Simulation summary

HSE06 on r2SCAN geometries run on amorphous In-Ga oxide (In:Ga = 1:2), Ga atom (bonded to 4 O; 3.57 Å from the defect) at interstitial H (charge -1; as H on metal; nearest metals Ga at 1.7 Å, In at 2.1 Å, Ga at 2.5 Å, Ga at 3.1 Å and Ga at 3.4 Å) (remark: such values missed their lab check; a learned potential made the glass; usually not the lowest form at this charge) finished: gallium-71 quadrupolar coupling C_Q = 21.3 MHz
DFT (r2SCAN) run on non-crystalline In-Ga oxide of metal composition In:Ga = 1:5, Ga atom (bonded to 5 O; 3.76 Å from the defect) at interstitial H (charge -1; as H on metal; nearest metals Ga at 1.7 Å, Ga at 1.8 Å, Ga at 2.7 Å, Ga at 3.2 Å and Ga at 3.2 Å) (remark: such values missed their lab check; a learned potential made the glass; usually not the lowest form at this charge) finished: gallium-71 quadrupolar coupling C_Q = 10.5 MHz, asymmetry ηQ of the quadrupole coupling tensor = 0.31
HSE06 on r2SCAN geometries run on amorphous phase of In-Ga-Zn-O with 1:4:1 cation stoichiometry, Ga atom (with a share of the trapped electrons; neighbours O at 1.85, 1.87 and 1.97 Å; nearest metal Ga at 2.42 Å; 1.68 Å from the defect) at an O vacancy holding one H (charge -1; as H on metal; the missing O was bonded to 3 Ga; nearest metals Ga at 1.6 Å, Ga at 1.7 Å, Ga at 2.1 Å, Ga at 3.4 Å and Ga at 3.5 Å) (remark: such values missed their lab check; a learned potential made the glass; metals trap two of the electrons, and in HSE06 such forms are almost never as stable as charge +1; the sign means little, as η is near 1) finished: gallium-71 quadrupolar coupling C_Q = -22.3 MHz, asymmetry ηQ of the quadrupole coupling tensor = 0.87
LAK on r2SCAN geometries run on amorphous-phase Ga₂O₃, Ga atom (with a share of the trapped electrons; neighbours O at 1.87, 1.96 and 2.02 Å; nearest metal Ga at 2.53 Å; 5.79 Å from the defect) at interstitial H (charge -1; as a hydroxyl; nearest metals Ga at 2.5 Å, Ga at 2.5 Å, Ga at 2.7 Å, Ga at 2.9 Å and Ga at 3.1 Å) (remark: such values missed their lab check; a learned potential made the glass; metals trap two of the electrons; the sign means little, as η is near 1) finished: gallium-71 quadrupolar coupling C_Q = -24.3 MHz, asymmetry ηQ of the quadrupole coupling tensor = 0.97
HSE06 on r2SCAN geometries run on amorphous Ga-Zn oxide (Ga:Zn = 2:1), Ga atom (with a share of the trapped electrons; neighbours O at 1.85, 1.85 and 2.19 Å; nearest metal Zn at 2.39 Å; 2.82 Å from the defect) at interstitial H (charge -1; as a hydroxyl; nearest metals Ga at 2.5 Å, Zn at 2.5 Å, Ga at 2.5 Å, Ga at 2.7 Å and Ga at 2.8 Å) (remark: such values missed their lab check; a learned potential made the glass; metals trap two of the electrons) finished: gallium-71 quadrupolar coupling C_Q = 44.7 MHz, asymmetry ηQ of the quadrupole coupling tensor = 0.56
HSE06 on r2SCAN geometries run on non-crystalline Ga-Zn oxide of metal composition Ga:Zn = 5:1, Ga atom (bonded to 5 O at 1.86 to 2.08 Å), defect-free quenched configuration #5 (remark: such values missed their lab check; a learned potential made the glass) finished: gallium-71 quadrupolar coupling C_Q = -19.9 MHz
DFT (r2SCAN) run on amorphous phase of In-Ga-Zn-O with 2:3:1 cation stoichiometry, Ga atom (bonded to 5 O at 1.89 to 2.13 Å), defect-free quenched configuration #4 (remark: such values missed their lab check; a learned potential made the glass) finished: gallium-71 quadrupolar coupling C_Q = -11.2 MHz, asymmetry ηQ of the quadrupole coupling tensor = 0.63
DFT (r2SCAN) run on non-crystalline Ga-Zn oxide of metal composition Ga:Zn = 1:1, Ga atom (bonded to 4 O at 1.84 to 1.86 Å), defect-free quenched configuration #8 (remark: such values missed their lab check; a learned potential made the glass) finished: gallium-71 quadrupolar coupling C_Q = 8.4 MHz, asymmetry ηQ of the quadrupole coupling tensor = 0.37